First-principles data

Crystal  Symmetry  System  Functional  Remark  Result
HfO2  Pca21  Ti on Hf's site next to interstitial H, charge 0, spin 1/2, about C1 symmetry, nucleus: Ti with 7 O at 2.08 to 2.34 Å and 1 H at 2.30 Å, part of the defect and with the most spin  r2SCAN on HSE06 geometries  transition-metal guests' couplings missed their lab check; much of the isotropic part may be the PAW potential's error; the electron may be partly the host's own; the orbital term is left out, and may be large; in a test radical the isotropic part was over 25% off the all-electron value  ⁴⁷Ti isotropic hyperfine coupling constant 26.1 MHz
rutile TiO$_{2}$  #136  $\mathrm{Fe_{Ti}}$ defect, charge -1, spin 5/2, about D2h symmetry, nucleus: Ti with 6 O at 1.92 to 2.00 Å, 2.96 Å from the atom with the most spin, mean of 2 alike  PBEsol on HSE06 geometries  hardly checked against measurements for such a metal  ⁴⁷Ti isotropic hyperfine coupling constant -0.74 MHz; A$_{dip}$(⁴⁷Ti) (A∥ = A$_{iso}$ + 2A_dip) -0.19 MHz